Computed values

Compound	Symmetry	Case	Method	Remark	Result
(001)-oriented orthorhombic HILi₂O surface	Pnma	13.2 Å film	PBE	-	specific surface energy 0.19 J/m²
(101̄0)-oriented w-aluminum nitride surface	-	5.4 Å film	PBE	doubtful: it includes the strain energy of another functional's geometry	specific surface energy 2.05 J/m²
(110)-oriented tetragonal ordered Sc₀.₅Al₀.₅N surface	P4/mmm	6.4 Å film	LDA	-	ionisation energy 3.87 eV
(010)-oriented orthorhombic CuSn₄ surface	Ccce	6.0 Å film	PBE	-	specific surface energy 0.30 J/m²
2H-tungsten ditelluride	-	atomically thin sheet, 3 layers	PBE+rVV10L	-	theoretical direct gap E_g,dir 1.054 eV
In5AlSb6	P1	Si substituting for In (site 1 of 5), 1 in 10	LAK	doubtful: it includes the strain energy of another functional's geometry	substitution energy 1.83 eV
orthorhombic ordered Hf₀.₇₅Ti₀.₂₅O₂	C222	-	LDA+U	doubtful: it includes the strain energy of another functional's geometry	alloy formation enthalpy from the I41/amd parent compounds TiO₂ and HfO₂ 15.85 meV per atom
trigonal C₂Na₂Pt	P3̄m1	Vac_Pt⁰ defect, 30-atom cell, from the pure elements	MACE-MPA-0 (machine-learned potential)	-	formation enthalpy 2.16 eV
(112̄0)-oriented trigonal ordered Sc₀.₅Ga₀.₅N surface	P3m1	10.2 Å film	LDA	-	E_vac − E_CBM 2.83 eV
(112̄0)-oriented trigonal ordered Si₀.₅Ge₀.₅ surface	P3̄m1	5.9 Å film, hydrogen-capped	HSE06	-	ionisation energy 5.51 eV
TaNbCo4	F-43m	neutral Ta vacancy, 24-atom cell, from the pure elements	PBEsol	-	formation enthalpy 2.58 eV
monoclinic MoRe₃S₄Sb₂	Pm	-	PBE	-	ρ_calc 9.070 g/cm³; mean nearest-neighbor separation 2.431 Å; a-axis lattice constant 6.432 Å; unit-cell parameter b 3.157 Å; c-axis lattice parameter 9.521 Å; interaxial angle β in the conventional cell 103.6 °